DFT results

Formula; Space group; Case; Functional; Remark; Result
tetragonal YTiNbIr2; I-4m2, No. 119; -; PBEsol; -; mean density of states in a window of roughly ±0.4 eV centred on EF 0.673 states/eV per atom
ZrTiSe2Te2; Pm; -; HISS; -; mean density of states in a window of roughly ±0.4 eV centred on EF 0.159 states/eV per atom
tetragonal Ba2CuNi3P8; P-4m2, No. 115; -; PBEsol; -; "mean density of states in a window of roughly ±0.4 eV centred on EF 0.317 states/eV per atom; mixing energy relative to BaNi2P4 and BaCu2P4 in the I4/mmm structure -3.941 meV/atom"
cubic Fe2CoGe; F-43m, No. 216; Cu atom occupying a Fe lattice site (CuFe) (next to 4 Fe and 4 Ge), Cu doping level: 12.5%; PBEsol; -; "mean density of states in a window of roughly ±0.4 eV centred on EF 0.637 states/eV per atom; spin polarization near the Fermi level -22.75 %; total magnetic moment per cell 20.15 μB; highest spin moment of any atom 2.639 μB"
cubic Ta3Ru; Fm-3m, No. 225; -; PBEsol; -; mean density of states in a window of roughly ±0.4 eV centred on EF 0.629 states/eV per atom
tetragonal LaY2In; I-4m2, No. 119; neutral vacant La site (VLa), periodic cell with 36 atoms; HSE06; -; mean density of states in a window of roughly ±0.4 eV centred on EF 0.952 states/eV per atom
hexagonal Zr3Co2Ga4; P-6, No. 174; neutral Co antisite on the Ga site (CoGa) (12-fold site), periodic cell with 27 atoms; r²SCAN; doubtful: the cells may be in different spin or electronic states, so their differences needn't come from the stated change; mean density of states in a window of roughly ±0.4 eV centred on EF 0.474 states/eV per atom
tetragonal MgTi4O8; I-4m2, No. 119; -; TM; doubtful: the average over energy may be far from the value at the Fermi level itself, and can even change the other way; mean density of states in a window of roughly ±0.4 eV centred on EF 0.364 states/eV per atom
monoclinic Hf3Zr3Fe8In2; Cm, No. 8; -; PBEsol; -; "mean density of states in a window of roughly ±0.4 eV centred on EF 1.070 states/eV per atom; mixing energy relative to Hf3Fe4In and Zr3Fe4In in the R-3m structure -6.160 meV/atom"
orthorhombic La6Sc3CoPt5; Cmmm, No. 65; small pair separation; PBEsol; -; "mean density of states in a window of roughly ±0.4 eV centred on EF 0.988 states/eV per atom; pair interaction energy (negative = attractive) 0.038 eV"
triclinic Sr4Ni4SbAs3N2; P1, No. 1; -; r²SCAN+rVV10; -; mean density of states in a window of roughly ±0.4 eV centred on EF 0.578 states/eV per atom
hexagonal trivanadium tetrasulfide; P63/m, No. 176; W atom occupying a vanadium lattice site (W_V), 1 out of 12; r²SCAN; -; mean density of states in a window of roughly ±0.4 eV centred on EF 0.450 states/eV per atom